Simulation summary

PBE predicts that TiNb4C2N3 (space group R-3m) (at 7.5 GPa) has a volume per atom of 10.5 Å3/atom.